Calculated properties

* hexagonal VTe2 (vanadium ditelluride) [P63mc, #186]: BEEF-vdW density of states within about 0.2 eV of the Fermi level 0.844 states/eV per atom, spin polarisation near the Fermi level 72.44 %, largest spin moment on one atom 1.345 μB
* Sc2PC [R-3m], on the lattice of Sc2PO: SCAN density of states within about 0.2 eV of the Fermi level 0.525 states/eV per atom, mean Fermi velocity 5.095 10⁵ m/s
* tetragonal Cu1 O2 Sr1 [P4/mmm, #123], with the lattice vectors of CaCuO2: PBEsol+D4 density of states within about 0.2 eV of the Fermi level 0.173 states/eV per atom, mean Fermi velocity 6.789 10⁵ m/s, largest spin moment on one atom 0.000 μB
* trigonal C1 Ge5 Si2 [P3m1, #156]: WC density of states within about 0.2 eV of the Fermi level 0.086 states/eV per atom
* PtAu5 [C2/m], at 8 GPa: HSE12 density of states within about 0.2 eV of the Fermi level 0.232 states/eV per atom
* orthorhombic Cu1 Li1 Zr4 [Cmmm, #65]: HSE06 hybrid DFT density of states within about 0.2 eV of the Fermi level 0.455 states/eV per atom
* TaMoW3 [I4mm]: r²SCAN+rVV10 density of states within about 0.2 eV of the Fermi level 0.308 states/eV per atom
* hexagonal molybdenum phosphide, [11-20], [0001] shear strain component = +3.6%: HSE06 hybrid DFT density of states within about 0.2 eV of the Fermi level 0.287 states/eV per atom, mean Fermi velocity 7.873 10⁵ m/s, energy relative to the unstrained cell 10.90 meV/atom, shear stress 6.882 GPa
* diamond cubic tin: DFT-LDA density of states within about 0.2 eV of the Fermi level 0.054 states/eV per atom
* monoclinic Pt2 Rh1 Si1 [C2/m, #12]: DFT-LDA density of states within about 0.2 eV of the Fermi level 0.743 states/eV per atom
* tetragonal Mg2 Ni3 W1 [P4/mmm, #123]: TPSS density of states within about 0.2 eV of the Fermi level 0.580 states/eV per atom
* orthorhombic Ca1 In4 La1 [Imm2, #44]: BEEF-vdW density of states within about 0.2 eV of the Fermi level 0.588 states/eV per atom
* B2 cobalt aluminide, [110], [001] shear strain component = +3.6%: r2SCAN meta-GGA density of states within about 0.2 eV of the Fermi level 0.397 states/eV per atom, mean Fermi velocity 3.122 10⁵ m/s, energy relative to the unstrained cell 7.327 meV/atom, shear stress 5.864 GPa
* tetragonal Cu2 Mg1 Mo1 [P4/mmm, #123]: HISS density of states within about 0.2 eV of the Fermi level 0.344 states/eV per atom, mean Fermi velocity 6.734 10⁵ m/s
* tetragonal Au2 Hf1 Sr1 [P4/mmm, #123], with the lattice vectors of SrHfPd2: OFR2 density of states within about 0.2 eV of the Fermi level 0.730 states/eV per atom
* orthorhombic Ge2 Hf2 Nb1 Ta1 [Immm, #71], [001], [010] shear strain component = +3%: r2SCAN meta-GGA density of states within about 0.2 eV of the Fermi level 0.409 states/eV per atom, energy relative to the unstrained cell 4.260 meV/atom, shear stress 2.486 GPa
* B1 cadmium oxide, uniaxial strain ∥ [001]: -2.4%: GGA-PBEsol density of states within about 0.2 eV of the Fermi level 0.168 states/eV per atom, mean Fermi velocity 2.350 10⁵ m/s, energy relative to the unstrained cell 3.481 meV/atom, uniaxial stress, positive in tension -3.683 GPa
* tetragonal Ca1 P2 Rh1 Ru1 [I-4m2, #119], with the lattice vectors of SrRuRhP2: GGA-PBEsol density of states within about 0.2 eV of the Fermi level 0.353 states/eV per atom, Drude plasma energy (mean over directions) 3.836 eV, Drude plasma energy (in the basal plane) 4.019 eV, Drude plasma energy (along c) 3.441 eV, resistivity times mean free path, ρλ (mean over directions) 18.29 10⁻¹⁶ Ω m², resistivity times mean free path, ρλ (in the basal plane) 17.50 10⁻¹⁶ Ω m²
* orthorhombic B1 In2 Ir2 [Immm, #71], under an applied pressure of 1.5 GPa: WC density of states within about 0.2 eV of the Fermi level 0.318 states/eV per atom
* Ir2RhCu [P4mm]: DFT-LDA density of states within about 0.2 eV of the Fermi level 0.739 states/eV per atom, mean Fermi velocity 4.762 10⁵ m/s
* cubic Co1 Pt1 Si1 [F-43m, #216], with the lattice vectors of PtPdSi: HSE06 hybrid DFT density of states within about 0.2 eV of the Fermi level 0.405 states/eV per atom, spin polarisation near the Fermi level -17.91 %, largest spin moment on one atom 1.738 μB
* W2CrFe [Fm-3m], on the lattice of Ta2CrFe: r2SCAN meta-GGA density of states within about 0.2 eV of the Fermi level 0.527 states/eV per atom, spin polarisation near the Fermi level 5.07 %, largest spin moment on one atom 2.339 μB
* tetragonal Au2 In3 Ir1 [P4/mmm, #123], with the lattice vectors of Mg3IrAu2: r²SCAN+D3(BJ)-ATM density of states within about 0.2 eV of the Fermi level 0.372 states/eV per atom
* hexagonal C1 Ta2 V1 [P63/mmc, #194]: r2SCAN meta-GGA density of states within about 0.2 eV of the Fermi level 0.975 states/eV per atom